orthorhombic Al$_2$ZnSrS$_5$ in #33 by r2SCAN -> calculated smallest direct gap 3.45 eV
hexagonal ScGe$_3$N$_5$ in #176 by r2SCAN -> calculated smallest direct gap 2.60 eV
orthorhombic W$_5$O$_{12}$ in #60 by r2SCAN+U -> calculated smallest direct gap 2.43 eV
V2TcO7 in Pa-3 by HSE06 -> calculated smallest direct gap 1.87 eV, crystal density 3.24 g/cm^3, signed distance to the hull of all other phases (positive above) -48 meV per atom
cubic Tc$_2$Y$_2$O$_7$ in #227 by HSE06 -> calculated smallest direct gap 2.92 eV
orthorhombic Be$_3$Li$_4$O$_5$ in #44 by HSE06 -> calculated smallest direct gap 7.71 eV
orthorhombic Co$_2$MgO$_3$ in #36 by HSE06 -> calculated smallest direct gap 2.97 eV, crystal density 4.42 g/cm^3
RuV2O7 in Imma by r2SCAN+rVV10 -> calculated smallest direct gap 0.88 eV
orthorhombic CuTl$_2$LiSiTe$_4$ in #46, without spin polarization by r2SCAN+rVV10 -> calculated smallest direct gap 0.85 eV
Sb2SiTe4 in R-3m by HSE06 -> calculated smallest direct gap 0.28 eV
orthorhombic Cu$_2$Mn$_6$MgBa$_3$As$_6$Te$_2$ in #44 by HSE06 -> calculated smallest direct gap 0.53 eV, bandgap calculated with spin–orbit coupling (SOC) 0.53 eV
rhombohedral B$_6$C$_{12}$N$_7$ in #167 by HSE06 -> calculated smallest direct gap 0.95 eV
ScSi3N5 in P21/m by r2SCAN -> calculated smallest direct gap 3.17 eV
orthorhombic Ga$_2$CdSb$_2$Te in #44 by r2SCAN -> calculated smallest direct gap 0.56 eV
Fe7Si3O10(OH)8 in P1 by r2SCAN+U+rVV10 -> calculated smallest direct gap 0.81 eV
monoclinic Al$_2$BN$_3$ in #5 by r2SCAN -> calculated smallest direct gap 2.60 eV